Calculated properties

Crystal & Case & Method & Remark & Filled Kohn-Sham defect level relative to the conduction band minimum (charge 0) [eV] \\
\hline
an O vacancy in amorphous InGaZnO4 of low density (5.53 g/cm³) & mean over sites & HISS & a learned potential made the glass; leaves out levels buried in the valence band, so may be too shallow; some of its traps are shallow in r2SCAN, and may ionise in a larger cell & -1.88 \\